## P diffusion along the Σ5 (210)[001] symmetric tilt grain boundary in fcc Cu
RPBE results
remark: the same calculation in r2SCAN missed its lab check
Q along [001] (formation + migration): 0.79 eV
Q along [1-20] (formation + migration): 1.21 eV
change in diffusion activation energy from bulk to boundary (direction of lowest activation energy): -0.50 eV
activation enthalpy of s·δ·Dgb relative to volume diffusion, lowest-energy direction: -1.30 eV

## diffusion of oxygen along the Σ3 (112)[1-10] symmetrical tilt grain boundary in face-centered cubic rhodium
DFT (r2SCAN) results
remark: this method missed its lab check
Q along [1-10] (formation + migration): 0.57 eV
Q along [11-1] (formation + migration): 1.52 eV
change in diffusion activation energy from bulk to boundary (direction of lowest activation energy): -0.96 eV
activation enthalpy of s·δ·Dgb relative to volume diffusion, lowest-energy direction: -1.95 eV